Calculated properties

## CuAu-ordered AlGaAs2, Cr_Al, ordered alloy, chemical potentials referenced to the elemental phases
HSE06 results
remark: a hybrid suits this metal reservoir poorly; not checked against measurements
formation energy with Fermi level in mid gap: 1.77 eV
most stable charge with Fermi level in mid gap: -1 e
formation energy with Fermi level at valence band top (charge +1): 1.64 eV
formation energy with Fermi level at valence band top (charge 0): 1.87 eV
formation energy with Fermi level at valence band top (charge -1): 2.70 eV
formation energy with Fermi level at valence band top (charge -2): 4.51 eV

## zinc-blende indium(III) phosphide, B_In, chemical potentials referenced to the elemental phases
rev-vdW-DF2 with HSE06 band edges results
remark: not checked against measurements
formation energy with Fermi level in mid gap: 1.13 eV
most stable charge with Fermi level in mid gap: 0.00 e

## β-silicon nitride, B_N, Wyckoff 2c, CN = 3 (Si), d_avg = 1.73 Å, μi = μi(elemental phase)
rev-vdW-DF2 with HSE06 band edges results
remark: not checked against measurements
formation energy with Fermi level in mid gap: 4.41 eV
most stable charge with Fermi level in mid gap: 0.00 e

## 4H-SiC (P63mc), Mn on C's site, on the 2a site with 4 Si neighbours at a mean 1.89 Å, with the pure elements as reservoirs
r2SCAN with HSE06 band edges results
remark: not checked against measurements
formation energy with Fermi level in mid gap: 5.58 eV
most stable charge with Fermi level in mid gap: 1 e

## HZO (P21), Cu_i, ordered alloy, chemical potentials referenced to the elemental phases
rev-vdW-DF2 with HSE06 band edges results
remark: a lower state may be missing; not checked against measurements
formation energy with Fermi level in mid gap: 3.28 eV
most stable charge with Fermi level in mid gap: 1 e

## diamond-cubic Ge (Fd-3m), interstitial Zn, with the pure elements as reservoirs
rev-vdW-DF2 with HSE06 band edges results
remark: an unsure finite-size correction; a lower state may be missing; not checked against measurements
formation energy with Fermi level in mid gap: 2.35 eV
most stable charge with Fermi level in mid gap: 0.00 e

## o-hafnia (Pca21), Gd_Hf, chemical potentials referenced to the elemental phases
HSE06 results
remark: a hybrid suits this metal reservoir poorly; the guest's 4f shell is frozen; not checked against measurements
formation energy with Fermi level in mid gap: 1.03 eV
most stable charge with Fermi level in mid gap: -1 e
formation energy with Fermi level at valence band top (charge +1): 2.70 eV
formation energy with Fermi level at valence band top (charge -1): 4.07 eV

## hafnon (hafnium orthosilicate), In_Hf, chemical potentials referenced to the elemental phases
rev-vdW-DF2 with HSE06 band edges results
remark: not checked against measurements
formation energy with Fermi level in mid gap: 6.24 eV
most stable charge with Fermi level in mid gap: -1 e

## c-boron arsenide, La_B, chemical potentials referenced to the elemental phases
r2SCAN with HSE06 band edges results
remark: not converged with the cell's size; not checked against measurements
formation energy with Fermi level in mid gap: 5.25 eV
most stable charge with Fermi level in mid gap: 0.00 e

## diamond (carbon), La_C, chemical potentials referenced to the elemental phases
rev-vdW-DF2 with HSE06 band edges results
remark: not converged with the cell's size; not checked against measurements
formation energy with Fermi level in mid gap: 20.26 eV
most stable charge with Fermi level in mid gap: 0.00 e

## corundum-type gallium(III) oxide, B_O, chemical potentials referenced to the elemental phases
r2SCAN with HSE06 band edges results
remark: not checked against measurements
formation energy with Fermi level in mid gap: 2.25 eV
most stable charge with Fermi level in mid gap: 3 e

## cuprite copper(I) oxide, Ru_Cu, chemical potentials referenced to the elemental phases
rev-vdW-DF2 with HSE06 band edges results
remark: not checked against measurements
formation energy with Fermi level in mid gap: 2.37 eV
most stable charge with Fermi level in mid gap: 0.00 e